Formula; Method; Remark; Result
non-crystalline Al₂O₃–GeO₂ (36.1 mol% Al₂O₃, 63.9 mol% GeO₂); r2SCAN with HSE06's shift; a learned potential made the glass; "computed Tauc gap 4.53 eV; refractive index at 633 nm 1.716"
non-crystalline GeO₂–SiO₂–TiO₂–Bi₂O₃ (66 mol% GeO₂, 21.6 mol% SiO₂, 9.3 mol% TiO₂, 3.1 mol% Bi₂O₃); r²SCAN; a learned potential made the glass; static dielectric constant 5.95